Simulation summary

Al$_5$In$_3$Ga$_4$As$_{12}$ (space group P1); r2SCAN meta-GGA; hole mass (harmonic mean over directions): 0.190 m_e
Sn$_4$SSe$_2$Te (space group Pm); DFT-LDA; hole mass (harmonic mean over directions): 0.239 m_e
WMoS$_2$Se$_2$ (space group Pm); PBE+D3(BJ); hole mass (harmonic mean over directions): 0.768 m_e; shear modulus (Hill average): 46.09 GPa; Young's modulus (Hill average): 110.5 GPa; Poisson's ratio (Hill average): 0.199
SnSiGe$_2$S$_8$ (space group C2); r2SCAN+rVV10; hole mass (harmonic mean over directions): 0.908 m_e